Simulation summary

Ta2Cr2C3 in R-3m; DFT (r2SCAN); total magnetic moment per atom: 0.00 Bohr magnetons per atom